First-principles data

O4RhTa in P2/c by PBEsol (remark: without LO-TO splitting) → highest-frequency Γ mode without LO–TO splitting 780 cm-1
AlPt3Y2 in P6_3/mmc by PBEsol → formation energy -1.19 eV per atom
AuBa2Ga4Pt3 in P-4m2 by r2SCAN → electronic DOS in a window of about ±0.4 eV centered on the Fermi energy 0.513 states/eV per atom
Ti6SnSb2 in P-62m by PET-OMAD-S (machine-learned potential) → lowest zone-center optical phonon frequency (negative if imaginary) 86.40 cm-1
CuIn3Sr in I4mm by MACE-MPA-0 (machine-learned potential) → formation energy -0.30 eV per atom
Ga2Pt2Rh in P-3m1 by r2SCAN → a 4.138 Å, lattice constant c 5.200 Å
ordered Ta0.5Nb0.5Al in P4/mmm, neutral Nb vacancy defect, relative to the pure elements, supercell of 32 atoms by PBEsol → ΔEf 1.89 eV
B2InO6Tl in R-3 by MACE-MPA-0 (machine-learned potential) → compression modulus 132 GPa
Ca3Ir2Sr2 in P-1 by PBEsol → average volume per atom 28.1 Å^3/atom
Al3Fe4Ta in P4/mmm, (110) surface, slab thickness = 8.3 Å by r2SCAN → net magnetization 0.99 Bohr magnetons per atom
ordered Ga0.5Al1.5NP in Cm, (010) surface, slab thickness = 6.9 Å by r2SCAN → surface formation energy 0.45 J m-2
SrHI in P4/nmm by rVV10 → theoretical largest energy gap near the Fermi level 3.053 eV, theoretical energy gap between occupied and unoccupied states 3.053 eV